Fe-Rh compound Fe₁₃Rh₃ (P4/mmm, No. 123), (221)-oriented surface by DFT-r2SCAN => E_surf 2.6 J/m^2
Mn-Pd compound MnPd₄ (I4/m, No. 87), (231)-oriented surface by DFT-r2SCAN => E_surf 1.7 J/m^2
Zr10NiSnSb4 (I422), (211) surface, no spin by DFT-r2SCAN => E_surf 1.6 J/m^2
NaIn2Ga (Pnma), (110) surface by r2SCAN+rVV10 => E_surf 0.6 J/m^2
CaCdZn₂O₄ (calcium cadmium zinc oxide) (I4̄2m, No. 121), (110)-oriented surface by DFT-r2SCAN => E_surf 0.8 J/m^2
SrGa12O19 (P63/mmc), (10-13) surface by r2SCAN+rVV10 (remark: may be polar) => E_surf 2.0 J/m^2
Ba₃Ge₂N₂(301̄) surface (P2₁/m, No. 11) by DFT-r2SCAN => E_surf 0.6 J/m^2
Sc₃CuAl₃Si₂ (scandium copper aluminum silicide) (P6̄2m, No. 189), (303̄1)-oriented surface by DFT-r2SCAN => E_surf 1.6 J/m^2
V₅GaC₂ (vanadium gallium carbide) (P6₃/mmc, No. 194), (101̄1)-oriented surface by r2SCAN+rVV10 => E_surf 2.8 J/m^2
BaZr₂O₅ (barium zirconium oxide) (Pnma, No. 62), (010)-oriented surface by DFT-r2SCAN => E_surf 1.0 J/m^2
Pr-Mg-Ni compound Pr₁₂MgNi₆ (Im3̄, No. 204), (411)-oriented surface, no spin by DFT-r2SCAN => E_surf 1.0 J/m^2
TiTaN (titanium tantalum nitride) (P3m1, No. 156), (011̄2)-oriented surface by DFT-r2SCAN => E_surf 2.9 J/m^2
Ba-Rh-Cu compound Ba₂RhCu (P6₃/mmc, No. 194), (0001)-oriented surface by r2SCAN+rVV10 => E_surf 0.3 J/m^2
calcium scandate(201) surface (Cmce, No. 64) by DFT-r2SCAN => E_surf 1.0 J/m^2
Mg₆Ni₁₆Ge₇ (magnesium nickel germanide) (Fm3̄m, No. 225), (331)-oriented surface, no spin by DFT-r2SCAN => E_surf 1.7 J/m^2
La-Mg-Ni compound La₂MgNi₉ (R3m, No. 160), (101̄4)-oriented surface by DFT-r2SCAN => E_surf 1.6 J/m^2